| formula | symmetry | system | theory | result |
|---|---|---|---|---|
| CsSrN9 | C2/c | S substituting for N (site 2 of 5), 1 in 36 | HSE | a 9.423 angstrom; b-axis lattice constant 10.27 angstrom; cell parameter along the c axis 9.253 angstrom; mean shortest interatomic distance from the doping site 1.752 angstrom; atomic volume change ΔΩ/Ω0 2.807 % |
| HfSnTe4 | #36 | Te-site Sb (site 4 of 4), substitution level 1/24 | r2SCAN+D3(BJ) | a 4.026 angstrom; b-axis lattice constant 16.45 angstrom; cell parameter along the c axis 11.44 angstrom; mean distance between the dopant and its 3 nearest neighbours 2.914 angstrom; atomic volume change ΔΩ/Ω0 -0.679 % |
| TiTa3Mo4 | #123 | - | r²SCAN | a 4.534 angstrom; cell parameter along the c axis 6.389 angstrom |
| Pd4Al | #198 | - | r²SCAN | a 6.650 angstrom; volumetric mass density 10.22 g/cm3; average nearest-neighbor distance ⟨dNN⟩ 2.584 angstrom; shortest interatomic distance 2.499 angstrom |
| L12-ordered AgCu3 | - | - | r²SCAN | a 3.731 angstrom; volumetric mass density 9.547 g/cm3; average nearest-neighbor distance ⟨dNN⟩ 2.638 angstrom; shortest interatomic distance 2.638 angstrom |
| AgF2H | #166 | - | r²SCAN | a 3.678 angstrom; cell parameter along the c axis 14.23 angstrom; volumetric mass density 4.390 g/cm3; average nearest-neighbor distance ⟨dNN⟩ 1.467 angstrom; shortest interatomic distance 1.138 angstrom |
| delafossite copper indium oxide | - | O-site P, substitution level 1/14 | r²SCAN | a 3.349 angstrom; cell parameter along the c axis 17.67 angstrom; mean shortest interatomic distance from the doping site 2.024 angstrom; atomic volume change ΔΩ/Ω0 4.623 % |
| L12 FePd3 | Pm-3m | Ir substituting for Fe, 1 in 8 | r²SCAN | a 3.866 angstrom; mean distance between the dopant and its 12 nearest neighbours 2.747 angstrom; atomic volume change ΔΩ/Ω0 0.476 % |
| SrV3O7 | #59 | O-site P (2-fold site), substitution level 1/28 | HSE | a 5.278 angstrom; b-axis lattice constant 10.39 angstrom; cell parameter along the c axis 5.728 angstrom; mean shortest interatomic distance from the doping site 2.012 angstrom; atomic volume change ΔΩ/Ω0 2.081 % |
| V2O5 (vanadium(V) oxide) | #2 | vanadium-site Lu (5-fold site), substitution level 1/8 | rVV10 | a 4.074 angstrom; b-axis lattice constant 6.863 angstrom; cell parameter along the c axis 6.831 angstrom; mean distance between the dopant and its 5 nearest neighbours 2.179 angstrom; atomic volume change ΔΩ/Ω0 0.473 % |
| ZnMoO4 (zinc molybdate) | #14 | - | GGA-PBEsol | a 6.002 angstrom; b-axis lattice constant 10.23 angstrom; cell parameter along the c axis 11.79 angstrom; β angle of the conventional unit cell 120.4 ° |
| TaW4Si10 | #139 | W-site Re (site 1 of 2), doped with 12.5% rhenium | r²SCAN | a 3.219 angstrom; cell parameter along the c axis 39.28 angstrom; mean distance between the dopant and its 10 nearest neighbours 2.618 angstrom; atomic volume change ΔΩ/Ω0 -0.343 % |